Simulation summary

* amorphous In-Ga-Zn oxide (In:Ga:Zn = 1:4:1), O atom (bonded to 1 In and 2 Ga; 3.78 Å from the defect) at an O vacancy (charge 0; the missing O was bonded to 3 Ga; nearest metals Ga at 1.5 Å, Ga at 1.6 Å, Ga at 2.6 Å, Ga at 3.5 Å and Zn at 3.5 Å): DFT (r2SCAN) (remark: not checked against measurements; a learned potential made the glass; with the core hole its sign may differ) O 1s binding energy shift without final-state effects, relative to the O average in the defect-free film 0.32 eV, O 1s binding energy shift in the initial-state approximation, relative to the same atom without the defect 0.32 eV
* amorphous In-Ga-Zn oxide (In:Ga:Zn = 2:1:2), O atom (bonded to 1 In, 1 Ga and 1 Zn; 3.97 Å from the defect) at an O vacancy holding one H (charge +1; as H on metal; the missing O was bonded to 1 In, 1 Ga and 1 Zn; nearest metals Ga at 1.9 Å, Zn at 2.2 Å, Zn at 2.7 Å, In at 3.0 Å and Ga at 3.7 Å): DFT (r2SCAN) (remark: not checked against measurements; a learned potential made the glass; without the cell's charged background, about 0.2 eV higher per unit of positive charge; with the core hole its sign may differ) O 1s binding energy shift without final-state effects, relative to the O average in the defect-free film -0.51 eV, O 1s binding energy shift in the initial-state approximation, relative to the same atom without the defect 0.01 eV
* amorphous indium gallium zinc oxide with an atomic ratio of In:Ga:Zn = 2:3:1, O atom (bonded to 2 In, 1 Ga and 1 Zn; 3.47 Å from the defect) at interstitial H (charge +1; as a hydroxyl; nearest metals Ga at 2.3 Å, In at 2.6 Å, In at 2.7 Å, In at 2.9 Å and In at 2.9 Å): DFT (r2SCAN) (remark: not checked against measurements; a learned potential made the glass; without the cell's charged background, about 0.2 eV higher per unit of positive charge; with the core hole its sign may differ) O 1s binding energy shift without final-state effects, relative to the O average in the defect-free film -0.28 eV, O 1s binding energy shift in the initial-state approximation, relative to the same atom without the defect 0.11 eV
* amorphous indium gallium zinc oxide with an atomic ratio of In:Ga:Zn = 2:1:1, O atom (bonded to 3 In and 1 Ga; 3.38 Å from the defect) at an O vacancy holding one H (charge -1; as H on metal; the missing O was bonded to 1 In, 1 Ga and 1 Zn; nearest metals Zn at 1.5 Å, Ga at 1.8 Å, In at 2.0 Å, Ga at 2.7 Å and Zn at 3.5 Å): DFT (r2SCAN) (remark: not checked against measurements; a learned potential made the glass; the structure isn't a minimum in HSE06; it may ionize in a larger cell; metals trap two of the electrons, and in HSE06 such forms are almost never as stable as charge +1; without the cell's charged background, about 0.2 eV higher per unit of positive charge; with the core hole its sign may differ) O 1s binding energy shift without final-state effects, relative to the O average in the defect-free film 0.23 eV, O 1s binding energy shift in the initial-state approximation, relative to the same atom without the defect 0.00 eV
* amorphous In2O3, O atom (bonded to 4 In; 3.43 Å from the defect) at interstitial H (charge +1; as a hydroxyl; nearest metals In at 2.7 Å, In at 2.7 Å, In at 2.7 Å, In at 3.2 Å and In at 3.8 Å): DFT (r2SCAN) (remark: not checked against measurements; a learned potential made the glass; the structure isn't a minimum in HSE06; without the cell's charged background, about 0.2 eV higher per unit of positive charge; with the core hole its sign may differ) O 1s binding energy shift without final-state effects, relative to the O average in the defect-free film -0.57 eV, O 1s binding energy shift in the initial-state approximation, relative to the same atom without the defect 0.06 eV
* amorphous indium gallium zinc oxide with an atomic ratio of In:Ga:Zn = 4:2:3, O atom (bonded to 3 In and 1 Zn; 3.27 Å from the defect) at an O vacancy with one H 3.4 Å away (charge -1; as H on metal; the missing O was bonded to 1 In, 1 Ga and 2 Zn; the metals nearest to the vacant site are In at 1.4 Å, In at 2.1 Å, In at 2.1 Å, Zn at 3.0 Å and Ga at 3.4 Å): DFT (r2SCAN) (remark: not checked against measurements; a learned potential made the glass; metals trap two of the electrons, and in HSE06 such forms are almost never as stable as charge +1; without the cell's charged background, about 0.2 eV higher per unit of positive charge; with the core hole its sign may differ) O 1s binding energy shift without final-state effects, relative to the O average in the defect-free film 0.06 eV, O 1s binding energy shift in the initial-state approximation, relative to the same atom without the defect -0.26 eV
* amorphous indium-gallium oxide (2:1 In:Ga), O atom (bonded to 2 In and 1 Ga; 2.68 Å from the defect) at interstitial H (charge -1; as a hydroxyl; nearest metals Ga at 2.3 Å, Ga at 2.4 Å, In at 2.6 Å, In at 2.8 Å and Ga at 3.0 Å): DFT (r2SCAN) (remark: not checked against measurements; a learned potential made the glass; it may ionize in a larger cell; metals trap two of the electrons, and in HSE06 such forms are almost never as stable as charge +1; includes a lasting rearrangement of the glass; without the cell's charged background, about 0.2 eV higher per unit of positive charge; with the core hole its sign may differ) O 1s binding energy shift without final-state effects, relative to the O average in the defect-free film -0.72 eV, O 1s binding energy shift in the initial-state approximation, relative to the same atom without the defect -0.16 eV
* amorphous indium gallium zinc oxide with an atomic ratio of In:Ga:Zn = 5:1:6, O atom (bonded to 1 In and 2 Zn; to 1 In and 3 Zn without the defect; 2.52 Å from the defect) at an O vacancy (charge +2; the missing O was bonded to 2 In and 1 Ga; nearest metals Ga at 1.8 Å, In at 2.4 Å, In at 2.6 Å, Zn at 3.2 Å and In at 3.5 Å): DFT (r2SCAN) (remark: not checked against measurements; a learned potential made the glass; without the cell's charged background, about 0.2 eV higher per unit of positive charge; with the core hole its sign may differ) O 1s binding energy shift without final-state effects, relative to the O average in the defect-free film 0.06 eV, O 1s binding energy shift in the initial-state approximation, relative to the same atom without the defect 0.18 eV
* amorphous In-Ga-Zn oxide (In:Ga:Zn = 3:2:1), O atom (neighbours Ga at 1.87 Å (which has 4 O), In at 2.18 Å (6 O), In at 2.28 Å (6 O), In at 2.31 Å (6 O)), defect-free, quenched sample 5: DFT (r2SCAN) (remark: not checked against measurements; a learned potential made the glass) O 1s binding energy shift without final-state effects, relative to the O average in the defect-free film 0.13 eV
* amorphous In-Ga-Zn oxide (In:Ga:Zn = 1:2:1), O atom (bonded to 2 In and 2 Ga; 3.75 Å from the defect) at an O vacancy (charge +2; the missing O was bonded to 1 In and 3 Ga; nearest metals In at 2.0 Å, Ga at 2.3 Å, Ga at 2.3 Å, Ga at 2.6 Å and Ga at 3.4 Å): DFT (r2SCAN) (remark: not checked against measurements; a learned potential made the glass; includes a lasting rearrangement of the glass; without the cell's charged background, about 0.2 eV higher per unit of positive charge; with the core hole its sign may differ) O 1s binding energy shift without final-state effects, relative to the O average in the defect-free film -0.17 eV, O 1s binding energy shift in the initial-state approximation, relative to the same atom without the defect 0.25 eV
* amorphous In-Zn oxide (In:Zn = 2:1), O atom (bonded to 4 In; 3.96 Å from the defect) at interstitial H (charge +1; as a hydroxyl; nearest metals Zn at 2.4 Å, Zn at 2.5 Å, In at 2.6 Å, Zn at 2.6 Å and Zn at 3.0 Å): DFT (r2SCAN) (remark: not checked against measurements; a learned potential made the glass; without the cell's charged background, about 0.2 eV higher per unit of positive charge; with the core hole its sign may differ) O 1s binding energy shift without final-state effects, relative to the O average in the defect-free film 0.21 eV, O 1s binding energy shift in the initial-state approximation, relative to the same atom without the defect -0.01 eV
* amorphous indium-zinc oxide (1:5 In:Zn), O atom (bonded to 2 In and 2 Zn; 2.91 Å from the defect) at interstitial H (charge +1; as a hydroxyl; nearest metals Zn at 2.2 Å, Zn at 2.4 Å, Zn at 2.6 Å, Zn at 2.7 Å and In at 2.8 Å): DFT (r2SCAN) (remark: not checked against measurements; a learned potential made the glass; without the cell's charged background, about 0.2 eV higher per unit of positive charge; with the core hole its sign may differ) O 1s binding energy shift without final-state effects, relative to the O average in the defect-free film -0.21 eV, O 1s binding energy shift in the initial-state approximation, relative to the same atom without the defect -0.03 eV
* amorphous Ga2O3, O atom (bonded to 3 Ga; 3.40 Å from the defect) at an O vacancy (charge +2; the missing O was bonded to 3 Ga; nearest metals Ga at 1.6 Å, Ga at 2.0 Å, Ga at 2.1 Å, Ga at 3.6 Å and Ga at 3.6 Å): DFT (r2SCAN) (remark: not checked against measurements; a learned potential made the glass; includes a lasting rearrangement of the glass; without the cell's charged background, about 0.2 eV higher per unit of positive charge; with the core hole its sign may differ) O 1s binding energy shift without final-state effects, relative to the O average in the defect-free film -0.50 eV, O 1s binding energy shift in the initial-state approximation, relative to the same atom without the defect -0.16 eV
* amorphous indium gallium zinc oxide with an atomic ratio of In:Ga:Zn = 1:3:6, O atom (bonded to 1 In and 3 Zn; 3.39 Å from the defect) at an O vacancy holding one H (charge +1; as H on metal; the missing O was bonded to 1 Ga and 3 Zn; nearest metals Ga at 1.7 Å, Zn at 2.0 Å, Zn at 2.1 Å, Zn at 2.6 Å and Zn at 3.4 Å): DFT (r2SCAN) (remark: not checked against measurements; a learned potential made the glass; without the cell's charged background, about 0.2 eV higher per unit of positive charge; with the core hole its sign may differ) O 1s binding energy shift without final-state effects, relative to the O average in the defect-free film -0.16 eV, O 1s binding energy shift in the initial-state approximation, relative to the same atom without the defect 0.13 eV
* a-InGaZnO4 model prepared by cooling at 270 K/ps, O atom (bonded to 1 In, 1 Ga and 1 Zn; 3.89 Å from the defect) at an O vacancy with one H 2.3 Å away (charge -1; as H on metal; the missing O was bonded to 2 In and 2 Zn; the metals nearest to the vacant site are Zn at 1.6 Å, In at 1.8 Å, Zn at 1.9 Å, In at 2.3 Å and Ga at 3.4 Å): DFT (r2SCAN) (remark: not checked against measurements; a learned potential made the glass; it may ionize in a larger cell; metals trap two of the electrons, and in HSE06 such forms are almost never as stable as charge +1; without the cell's charged background, about 0.2 eV higher per unit of positive charge; with the core hole its sign may differ) O 1s binding energy shift without final-state effects, relative to the O average in the defect-free film -0.91 eV, O 1s binding energy shift in the initial-state approximation, relative to the same atom without the defect -0.14 eV
* amorphous gallium-zinc oxide (1:1 Ga:Zn), O atom (bonded to 2 Ga and 1 Zn; 3.13 Å from the defect) at an O vacancy with one H 2.2 Å away (charge -1; as H on metal; the missing O was bonded to 1 Ga and 3 Zn; the metals nearest to the vacant site are Zn at 1.5 Å, Zn at 1.9 Å, Zn at 2.1 Å, Ga at 2.3 Å and Ga at 3.4 Å): DFT (r2SCAN) (remark: not checked against measurements; a learned potential made the glass; the structure isn't a minimum in HSE06; metals trap two of the electrons; without the cell's charged background, about 0.2 eV higher per unit of positive charge; with the core hole its sign may differ) O 1s binding energy shift without final-state effects, relative to the O average in the defect-free film -0.59 eV, O 1s binding energy shift in the initial-state approximation, relative to the same atom without the defect -0.12 eV
* amorphous indium gallium zinc oxide with an atomic ratio of In:Ga:Zn = 4:1:1, O atom (neighbours Ga at 1.91 Å (which has 3 O), Zn at 2.06 Å (4 O), In at 2.11 Å (5 O), In at 2.34 Å (6 O); 3.21 Å from the defect) at interstitial H (charge -1; as H on metal; nearest metals Ga at 1.6 Å, Zn at 1.8 Å, In at 2.5 Å, Zn at 2.7 Å and Ga at 3.1 Å): DFT (r2SCAN) (remark: not checked against measurements; a learned potential made the glass; usually not the lowest form at this charge; includes a lasting rearrangement of the glass; without the cell's charged background, about 0.2 eV higher per unit of positive charge; with the core hole its sign may differ) O 1s binding energy shift without final-state effects, relative to the O average in the defect-free film 0.31 eV, O 1s binding energy shift in the initial-state approximation, relative to the same atom without the defect 0.33 eV
* amorphous gallium-zinc oxide (1:5 Ga:Zn), O atom (bonded to 2 Ga and 2 Zn; to 2 Ga and 1 Zn without the defect; 2.35 Å from the defect) at an O vacancy (charge 0; the missing O was bonded to 1 Ga and 3 Zn; nearest metals Zn at 1.6 Å, Ga at 1.6 Å, Zn at 2.4 Å, Zn at 2.4 Å and Ga at 3.2 Å): DFT (r2SCAN) (remark: not checked against measurements; a learned potential made the glass; with the core hole its sign may differ) O 1s binding energy shift without final-state effects, relative to the O average in the defect-free film -0.02 eV, O 1s binding energy shift in the initial-state approximation, relative to the same atom without the defect 0.07 eV
* amorphous indium-gallium oxide (1:2 In:Ga), O atom (bonded to 1 In and 2 Ga; 2.41 Å from the defect) at an O vacancy with two H 3.5 and 4.1 Å away (charge 0; as two H on metals; the missing O was bonded to 1 In and 2 Ga; the metals nearest to the vacant site are Ga at 2.0 Å, In at 2.0 Å, Ga at 2.3 Å, In at 3.0 Å and In at 3.5 Å): DFT (r2SCAN) (remark: not checked against measurements; a learned potential made the glass; with the core hole its sign may differ) O 1s binding energy shift without final-state effects, relative to the O average in the defect-free film 0.24 eV, O 1s binding energy shift in the initial-state approximation, relative to the same atom without the defect -0.11 eV
* amorphous indium gallium zinc oxide with an atomic ratio of In:Ga:Zn = 3:1:1, O atom (bonded to 4 In; 2.32 Å from the defect) at an O vacancy holding one H (charge +1; as H on metal; the missing O was bonded to 4 In; nearest metals In at 2.1 Å, In at 2.3 Å, In at 2.3 Å, In at 2.5 Å and In at 3.1 Å): DFT (r2SCAN) (remark: not checked against measurements; a learned potential made the glass; without the cell's charged background, about 0.2 eV higher per unit of positive charge; with the core hole its sign may differ) O 1s binding energy shift without final-state effects, relative to the O average in the defect-free film -0.11 eV, O 1s binding energy shift in the initial-state approximation, relative to the same atom without the defect -0.07 eV
* amorphous indium-gallium oxide (3:1 In:Ga), O atom (bonded to 3 In and 1 Ga; 3.63 Å from the defect) at an O vacancy (charge 0; the missing O was bonded to 2 In and 2 Ga; nearest metals Ga at 1.5 Å, Ga at 1.7 Å, In at 2.5 Å, In at 2.7 Å and In at 3.6 Å): DFT (r2SCAN) (remark: not checked against measurements; a learned potential made the glass; with the core hole its sign may differ) O 1s binding energy shift without final-state effects, relative to the O average in the defect-free film -0.10 eV, O 1s binding energy shift in the initial-state approximation, relative to the same atom without the defect -0.03 eV
* amorphous indium gallium zinc oxide with an atomic ratio of In:Ga:Zn = 1:3:2, O atom (bonded to 2 In, 1 Ga and 1 Zn; 3.42 Å from the defect) at interstitial H (charge -1; as a hydroxyl; nearest metals Ga at 2.3 Å, Zn at 2.4 Å, Zn at 2.7 Å, In at 2.8 Å and Ga at 2.8 Å): DFT (r2SCAN) (remark: not checked against measurements; a learned potential made the glass; metals trap two of the electrons, and in HSE06 such forms are almost never as stable as charge +1; includes a lasting rearrangement of the glass; without the cell's charged background, about 0.2 eV higher per unit of positive charge; with the core hole its sign may differ) O 1s binding energy shift without final-state effects, relative to the O average in the defect-free film 0.25 eV, O 1s binding energy shift in the initial-state approximation, relative to the same atom without the defect 0.44 eV
* amorphous indium gallium zinc oxide with an atomic ratio of In:Ga:Zn = 2:1:3, O atom (bonded to 1 In, 1 Ga and 2 Zn; 3.44 Å from the defect) at interstitial H (charge -1; as a hydroxyl; nearest metals Zn at 2.3 Å, Zn at 2.3 Å, Zn at 2.5 Å, Zn at 2.6 Å and Zn at 2.8 Å): DFT (r2SCAN) (remark: not checked against measurements; a learned potential made the glass; metals trap two of the electrons, and in HSE06 such forms are almost never as stable as charge +1; includes a lasting rearrangement of the glass; without the cell's charged background, about 0.2 eV higher per unit of positive charge; with the core hole its sign may differ) O 1s binding energy shift without final-state effects, relative to the O average in the defect-free film -0.01 eV, O 1s binding energy shift in the initial-state approximation, relative to the same atom without the defect -0.15 eV
* amorphous gallium-zinc oxide (1:2 Ga:Zn), O atom (bonded to 2 Ga and 1 Zn; 3.69 Å from the defect) at an O vacancy holding one H (charge -1; as H on metal; the missing O was bonded to 4 Zn; nearest metals Zn at 1.8 Å, Zn at 1.8 Å, Zn at 2.0 Å, Zn at 2.2 Å and Ga at 3.1 Å): DFT (r2SCAN) (remark: not checked against measurements; a learned potential made the glass; it may ionize in a larger cell; metals trap two of the electrons, and in HSE06 such forms are almost never as stable as charge +1; without the cell's charged background, about 0.2 eV higher per unit of positive charge; with the core hole its sign may differ) O 1s binding energy shift without final-state effects, relative to the O average in the defect-free film -0.04 eV, O 1s binding energy shift in the initial-state approximation, relative to the same atom without the defect -0.10 eV
* amorphous indium-zinc oxide (5:1 In:Zn), O atom (bonded to 4 In; to 3 In without the defect; 2.90 Å from the defect) at an O vacancy holding one H (charge -1; as H on metal; the missing O was bonded to 4 In; nearest metals In at 1.9 Å, In at 2.0 Å, In at 2.3 Å, In at 2.9 Å and Zn at 3.7 Å): DFT (r2SCAN) (remark: not checked against measurements; a learned potential made the glass; it may ionize in a larger cell; metals trap two of the electrons, and in HSE06 such forms are almost never as stable as charge +1; without the cell's charged background, about 0.2 eV higher per unit of positive charge; with the core hole its sign may differ) O 1s binding energy shift without final-state effects, relative to the O average in the defect-free film -0.12 eV, O 1s binding energy shift in the initial-state approximation, relative to the same atom without the defect 0.34 eV
* amorphous indium gallium zinc oxide with an atomic ratio of In:Ga:Zn = 5:1:3, O atom (bonded to 3 In and 1 Zn; 3.51 Å from the defect) at interstitial H (charge -1; as a hydroxyl; nearest metals Zn at 2.3 Å, Zn at 2.4 Å, In at 2.5 Å, Zn at 2.7 Å and Ga at 2.8 Å): DFT (r2SCAN) (remark: not checked against measurements; a learned potential made the glass; the structure isn't a minimum in HSE06; it may ionize in a larger cell; metals trap two of the electrons, and in HSE06 such forms are almost never as stable as charge +1; includes a lasting rearrangement of the glass; without the cell's charged background, about 0.2 eV higher per unit of positive charge; with the core hole its sign may differ) O 1s binding energy shift without final-state effects, relative to the O average in the defect-free film 0.14 eV, O 1s binding energy shift in the initial-state approximation, relative to the same atom without the defect 0.00 eV
* amorphous indium-zinc oxide (1:1 In:Zn), O atom (neighbours Zn at 1.90 Å (which has 4 O), Zn at 1.95 Å (4 O), Zn at 1.99 Å (4 O), In at 2.25 Å (5 O); 2.86 Å from the defect) at interstitial H (charge -1; as H on metal; nearest metals In at 1.8 Å, In at 2.7 Å, Zn at 2.9 Å, In at 2.9 Å and Zn at 3.5 Å): DFT (r2SCAN) (remark: not checked against measurements; a learned potential made the glass; the structure isn't a minimum in HSE06; usually not the lowest form at this charge; without the cell's charged background, about 0.2 eV higher per unit of positive charge; with the core hole its sign may differ) O 1s binding energy shift without final-state effects, relative to the O average in the defect-free film -0.19 eV, O 1s binding energy shift in the initial-state approximation, relative to the same atom without the defect -0.59 eV
* amorphous InGaZn4O7 with an amorphous Al2O3 overlayer, model's only O atom bonded to two Zn and one Al in the amorphous Al2O3 in a stack: PBEsol on HSE06 geometries (remark: atoms' shifts narrowly missed their lab check; one small model of the interface) initial-state XPS shift of the O 1s line relative to its mean position within the amorphous Al2O3 -0.43 eV
* amorphous indium-zinc oxide (1:3 In:Zn), O atom (bonded to 3 Zn; to 4 Zn without the defect; 1.65 Å from the defect) at interstitial H (charge +1; as a hydroxyl; nearest metals Zn at 2.4 Å, Zn at 2.5 Å, In at 2.6 Å, In at 2.9 Å and Zn at 2.9 Å): DFT (r2SCAN) (remark: not checked against measurements; a learned potential made the glass; includes a lasting rearrangement of the glass; without the cell's charged background, about 0.2 eV higher per unit of positive charge; with the core hole its sign may differ) O 1s binding energy shift without final-state effects, relative to the O average in the defect-free film -0.31 eV, O 1s binding energy shift in the initial-state approximation, relative to the same atom without the defect -0.03 eV
* amorphous indium-zinc oxide (1:2 In:Zn), O atom (bonded to 1 In and 3 Zn; 3.22 Å from the defect) at an O vacancy (charge +2; the missing O was bonded to 2 In and 2 Zn; nearest metals Zn at 1.7 Å, In at 2.2 Å, In at 2.3 Å, Zn at 2.9 Å and Zn at 3.2 Å): DFT (r2SCAN) (remark: not checked against measurements; a learned potential made the glass; without the cell's charged background, about 0.2 eV higher per unit of positive charge; with the core hole its sign may differ) O 1s binding energy shift without final-state effects, relative to the O average in the defect-free film -0.01 eV, O 1s binding energy shift in the initial-state approximation, relative to the same atom without the defect 0.10 eV
* amorphous In-Ga-Zn oxide (In:Ga:Zn = 1:1:4), O atom (bonded to 1 Ga and 3 Zn; 2.47 Å from the defect) at an O vacancy holding two H (charge +2; as one H on metal and a hydroxyl; the missing O was bonded to 2 In and 2 Zn; nearest metals In at 1.9 Å, Zn at 2.1 Å, Zn at 2.2 Å, Ga at 3.1 Å and In at 3.2 Å): DFT (r2SCAN) (remark: not checked against measurements; a learned potential made the glass; without the cell's charged background, about 0.2 eV higher per unit of positive charge; with the core hole its sign may differ) O 1s binding energy shift without final-state effects, relative to the O average in the defect-free film 0.58 eV, O 1s binding energy shift in the initial-state approximation, relative to the same atom without the defect 0.65 eV
* amorphous InGaZn4O7 with an amorphous HfO2 overlayer, model's only O atom bonded to two Hf and one Ga in the amorphous HfO2 in a stack: PBEsol on HSE06 geometries (remark: atoms' shifts narrowly missed their lab check; one small model of the interface) initial-state XPS shift of the O 1s line relative to its mean position within the amorphous HfO2 0.24 eV